First-principles data

Formula; Space group; System; Theory; Result
Co2PtCu8; #12; -; TM; "density of states within about 0.4 eV of the Fermi energy 0.606 states/eV per atom; degree of spin polarisation around E_F -45.52 %; largest atomic spin magnetic moment 1.739 μB"
ordered Ba0.25Sr0.75AuSn; #12; -; vdW-DF2; density of states within about 0.4 eV of the Fermi energy 0.707 states/eV per atom
TiCr2Pt9; P4/mmm; -; optPBE-vdW; "density of states within about 0.4 eV of the Fermi energy 0.898 states/eV per atom; degree of spin polarisation around E_F 50.17 %; largest atomic spin magnetic moment 2.854 μB"
TiNbMo2S8; #187; -; HSE06+D3(BJ); density of states within about 0.4 eV of the Fermi energy 0.214 states/eV per atom
ordered Ag2In0.5Ga0.5; #63; -; OFR2; density of states within about 0.4 eV of the Fermi energy 0.242 states/eV per atom
Ti3W3CN5; #156; -; r2SCAN meta-GGA; density of states within about 0.4 eV of the Fermi energy 0.426 states/eV per atom
ordered Al0.25Ga0.75SnSe; #6; -; r²SCAN+rVV10+SOC; density of states within about 0.4 eV of the Fermi energy 0.204 states/eV per atom
MnPd5; #38; -0.75% uniaxial deformation along [100]; r2SCAN meta-GGA; "density of states within about 0.4 eV of the Fermi energy 1.195 states/eV per atom; strain energy 0.283 meV per atom; uniaxial stress σ (positive in tension) -1.182 GPa"
Ta3Si; #82; -; HSEsol; density of states within about 0.4 eV of the Fermi energy 0.461 states/eV per atom
Sb2AsTe; #12; sheared by +1.5% between the [010] and [100] axes; r2SCAN meta-GGA; "density of states within about 0.4 eV of the Fermi energy 0.546 states/eV per atom; strain energy 0.375 meV per atom; σ_shear 0.288 GPa"
CrPt2Cd; #123; +2.4% uniaxial deformation along [110]; AM05; "density of states within about 0.4 eV of the Fermi energy 0.789 states/eV per atom; largest atomic spin magnetic moment 2.415 μB"
ordered Sc4Al0.5In0.5BiN2; #44; (001) biaxial strain, ε = +3%; r2SCAN meta-GGA; "density of states within about 0.4 eV of the Fermi energy 0.478 states/eV per atom; strain energy 18.89 meV per atom; mean in-plane stress (negative in compression) 5.743 GPa"
NiVO4; #74; (001) biaxial strain, ε = +1.2%; GAM; "density of states within about 0.4 eV of the Fermi energy 0.487 states/eV per atom; degree of spin polarisation around E_F -11.59 %; largest atomic spin magnetic moment 0.942 μB"
FePtPd2; P3m1; spins parallel; DFT (PBEsol); "density of states within about 0.4 eV of the Fermi energy 0.983 states/eV per atom; degree of spin polarisation around E_F -7.67 %; largest atomic spin magnetic moment 2.907 μB"
Sr2Y4Au4ZnAgIn6; Imm2; -; DFT (PBEsol); density of states within about 0.4 eV of the Fermi energy 0.403 states/eV per atom
VSiC2; #156; -; AM05; density of states within about 0.4 eV of the Fermi energy 0.392 states/eV per atom